Calculated properties

Task: estimate the r2SCAN on HSE06 geometries result for the As_O defect in bixbyite diindium trioxide (charge +2, spin 1/2, about C1 symmetry, nucleus: In with 6 O at 2.10 to 2.24 Å, 3.27 Å from the atom with the most spin) (remark: this charge is never the stable one; the isotropic part lacks core polarization).
Answer: ¹¹⁵In isotropic hyperfine constant 29.1 MHz and axial component of the ¹¹⁵In hyperfine tensor, (A∥ − a_iso)/2 2.30 MHz

Q: What does r2SCAN on HSE06 geometries give for the (In_Ga–Fe_Ga) defect complex in gallium mononitride (charge 0, spin 5/2, about Cs symmetry, nucleus: In with 4 N at 2.10 to 2.11 Å, part of the defect, 3.21 Å from the atom with the most spin) (remark: the isotropic part lacks core polarization)?
A: The ¹¹⁵In isotropic hyperfine constant is 8.90 MHz and the axial component of the ¹¹⁵In hyperfine tensor, (A∥ − a_iso)/2 is 1.67 MHz.

Task: estimate the HSE06 hybrid DFT result for the Ga_P defect in indium monophosphide (charge 0, spin 1, about C3v symmetry, nucleus: In with 1 Ga at 2.54 Å and 3 P at 2.57 Å, 2.54 Å from the atom with the most spin) (remark: the ground state is unsure; the isotropic part lacks core polarization).
Answer: ¹¹⁵In isotropic hyperfine constant -125 MHz and axial component of the ¹¹⁵In hyperfine tensor, (A∥ − a_iso)/2 -1.74 MHz